Compound; System; Functional; Remark; Result
bare (111)-oriented iridium surface; ordered monolayer of the carboxylic acid C3H6O2 (R-COOH → RCOO* + ½ H2, R = ethyl), 4.49 molecules/nm², 2 per cell; BEEF-vdW on rev-vdW-DF2 geometries; "not checked against measurements; a thicker slab probably binds a little more strongly"; grafting energy per molecule from the vapour onto the ungrafted surface (favourable when negative) -0.59 eV
bare TiN(100); ordered monolayer of the amine C4H11N (R-NH2 → RNH2*, R = butyl), 4.48 molecules per nm², 2 per cell; rev-vdW-DF2; not checked against measurements; "grafting energy per molecule from the vapour onto the ungrafted surface (favourable when negative) -1.07 eV; area-normalized reaction energy with respect to the uncoated substrate and the vapor (negative values favorable) -4.8 eV/nm²; work function of the bare surface 3.19 eV"